First-principles data

According to hybrid DFT (HSE06), the complex formed by lanthanum-site zirconium and an oxygen interstitial (Zr_La–O_i) in hexagonal lanthanum sesquioxide in P-3m1 (charge 0, spin 1/2, about Cs symmetry, nucleus: O with 1 O at 2.12 Å and 5 La at 2.42 to 2.99 Å, with the most spin) (remark: this charge is never the stable one) has an isotropic ¹⁷O HFCC of -104 MHz, an electron–nuclear dipolar coupling constant T for ¹⁷O (A∥ = A_iso + 2T) of -77.6 MHz, a nuclear quadrupole coupling constant of ¹⁷O of -7.96 MHz, a η of 0.12, a local spin population from Voronoi analysis of 0.499 electrons and an integrated s spin density inside the atomic PAW sphere of 0.016 electrons.
According to LAK, C replacing O in amorphous Al2O3 between ruthenium (0001) electrodes (distance to the outermost electrode plane 8.7 Å, interface 1, in am-Al2O3, coordination 3 Al, sheet density 10.5×10¹³ cm⁻²) (remark: one site in one model; the defect moves or rebonds away from this site; includes another atom's leaving its site) has a charge state adopted at the electrode's Fermi energy of 0.00 e, a ΔN_Bader of the electrode due to the defect (positive for electrons gained) of 0.06 and a Bader effective charge of the C atom (negative = electrons gained) of -1.82 e.
At the r2SCAN+rVV10 level, the etch step (*Si)(*SiH)2Si(CH3) + HF(g) → (*Si)(*SiH)SiF(CH3) + *SiH2 (HF breaking the Si-Si chain bond) on H-terminated Si(110) (one H per surface Si atom) (periodic slab with a lateral area of 1.25 nm²) (remark: its k-points omit Γ, so the gap may be too wide) shows a highest occupied level of the slab relative to the vacuum level before reaction of -5.19 eV and a position of the slab's lowest empty level prior to reaction, with the vacuum level set to zero of -3.11 eV.
At the DFT (r2SCAN) level, centrosymmetric orthorhombic Pbcn HfO2 with Ca on 3.12% of the cation sites, O vacancies compensating the dopants on 1.56% of the O sites and uncompensated O vacancies on 3.12% of the O sites (zero stress, one Hf31CaO61 special quasirandom structure (SQS)) (remark: not checked against measurements) shows a ΔE relative to the polar Pca2_1 phase of 62.6 meV per formula unit.
At the DD-PBE0 level, V_O defect in amorphous In-Al oxide, In/Al = 2/1 (mean of the values at the individual sites) (remark: a learned potential made the glass; not checked against measurements) shows an Ea,min (single vacancy hop, q = +2) of 0.60 eV.
According to ωB97M-V/SMD//B3LYP-D4, the aqueous cleavage of the Si-O bond of Si(SiH3)3-OH (a cluster model of silicon) by acid hydrolysis with H3O⁺ (3 further explicit waters, etchant at 1 mol/L, an alternative to the lowest path found, direct path with no adduct) (remark: this method missed its lab check; probably too high, as the hydronium must stay beside the bond) has a largest free energy barrier at 25 °C measured from the reactants or any preceding minimum of 74.6 kJ mol⁻¹.
According to harmonic transition-state theory on RPBE//rev-vdW-DF2, the reaction Ti(N(CH3)2)2Cl2* → Ti(N(CH3)2)2Cl* + Cl* on Si-terminated C54-TiSi2(111) precovered with 8.8 Cl per nm² (1.36 nm² cell) (remark: the barrier may be too high, as the path starts above the reactants' lowest state; the saddle has no imaginary mode on a rigid slab; the surface itself rearranges; counts from the reactant's rearranged layer; the top may be too high, as its layer is in a higher form than the reactant's; the search may have missed a lower arrangement of the layer; may include a further rebuilding of the surface; may be too fast, as any rise to the separated fragments isn't counted) has a common logarithm of the reaction probability per surface collision from the gas phase at 300 °C, layer blocking not included of -39.8.
At the RPBE level, intergranular diffusion of Co along the Σ5 (310)[001] symmetrical tilt boundary in fcc Cu (remark: the same calculation in r2SCAN missed its lab check) shows a segregation energy from the energetically most favorable site in bulk copper (negative if exothermic) of -0.02 eV.
At the HISS level, S at the C site with added H near the interface between SiO2 and 4H-SiC(11-20) (2.2 Å from interface 1, 4H-SiC side) (remark: one site in one model; the same calculation in HSE06 missed its lab check) shows a Fermi level above the 4H-SiC VBM at which charge states +1 and -1 have equal formation energy of 3.30 eV.
At the DFT (r2SCAN) level, C on O's site next to Li on Ga's site in beta-Ga2O3 in C2/m (charge +2, at a 6-fold site of Ga, 3-fold site of O and a 4-fold site of O, C1 symmetry, local vibrational mode: the 2nd highest of 3, mainly a stretch of O-C) (remark: its lab check passed, but had no case like this; the structure may be metastable in r2SCAN) shows a harmonic wavenumber ν̃ of 1282 cm-1, a vibrational frequency in the harmonic approximation with the defect's C labelled as ¹³C rather than ¹²C of 1252 cm-1 and a ¹⁸O-labelled mode wavenumber in the harmonic approximation (label replacing one ¹⁶O at 1.30 Å from the C of the defect) of 1260 cm-1.
According to PBEsol ΔSCF on HSE06 geometries, a Hf atom (bonded to 8 O at 2.04 to 2.34 Å; 3.2 Å from the defect's centre; 2.0 Å into the amorphous HfO2 from the interface) at interstitial O (charge 0; 3.4 Å into the amorphous HfO2 from the interface) in a stack of amorphous SiO2 with an amorphous HfO2 overlayer (remark: atoms' shifts narrowly missed their lab check; one small model of the interface; the frozen core made Hf's shifts 21% too large in test molecules) has a defect-induced shift in the Hf 4f binding energy of the same atom of -0.10 eV, a Hf 4f chemical shift due to initial-state effects, relative to the same atom in the defect-free system of -0.08 eV and a Hf 4f ΔBE, final-state part (with defect minus without, same atom) of -0.02 eV.
At the collision-limit rate theory on r2SCAN-D4//ωB97X-D3(BJ) level, the homogeneous gas reaction in which TiHBr3 and BH3 swap ligands to yield TiH2Br2 and BH2Br (remark: not checked against measurements; no saddle was found, and the real rate may be far lower; the pair may be trapped as a complex) shows a log10 of an upper limit on the rate constant (cm³ molecule⁻¹ s⁻¹) at 100 °C in the high-pressure limit of -24.6, a log10 of an upper limit on the rate constant (cm³ molecule⁻¹ s⁻¹) at 200 °C in the high-pressure limit of -21.0, a log10 of an upper limit on the rate constant (cm³ molecule⁻¹ s⁻¹) at 300 °C in the high-pressure limit of -18.7 and a log10 of an upper limit on the rate constant (cm³ molecule⁻¹ s⁻¹) at 400 °C in the high-pressure limit of -17.0.
According to ωB97M-V//ωB97X-D3(BJ), the gas-phase silylation Pt(CH3)2(cod) + SiH2Cl2 → Pt(SiHCl2)(CH3)(cod) + CH4 (cod: 1,5-cyclooctadiene) (remark: not checked against measurements) has a heat of reaction ΔH at 298 K of -130.5 kJ mol⁻¹, a Gibbs free energy of the products relative to the reactants at 100 °C and 1 bar of -120.9 kJ mol⁻¹, a Gibbs free energy of the products relative to the reactants at 200 °C and 1 bar of -117.4 kJ mol⁻¹, a Gibbs free energy of the products relative to the reactants at 300 °C and 1 bar of -113.8 kJ mol⁻¹ and a Gibbs free energy of the products relative to the reactants at 400 °C and 1 bar of -109.9 kJ mol⁻¹.
According to r2SCAN ΔSCF on HSE06 geometries, an O atom (bonded to 1 H at 0.96 Å and 3 Ga at 2.02 to 2.10 Å; bonded to the added H; 1.4 Å into the β-Ga2O3 from the interface) at an O vacancy with added 2 H (charge +2; 0.6 Å into the amorphous Al2O3 from the interface) in a stack of amorphous Al2O3 on β-Ga2O3(-201) (remark: atoms' shifts narrowly missed their lab check; one small model of the interface; the glass has partly ordered; atoms move off their sites) has a defect-induced shift in the O 1s binding energy of the same atom of 1.91 eV.
At the CCSD(T)//ωB97X-D3(BJ) level, the protonolysis reaction In(OH)Cl2(g) + H2O(g) → In(OH)2Cl(g) + HCl(g) shows a heat of reaction ΔH at 298 K of 77.0 kJ mol⁻¹.
At the r2SCAN+rVV10 level, a single Al adatom on Al(111) with a 3:1 Al:Mg mixed surface layer (remark: the added element's arrangement is assumed) shows a distance to the closest Al atom at the transition state for the easiest surface hop of 2.51 Å, an elevation above the unadsorbed surface's outermost atom at the activated state of the easiest hop of 1.78 Å and an absolute Hirshfeld spin moment of the adatom at the saddle point of the easiest hop of 0.00 Bohr magnetons.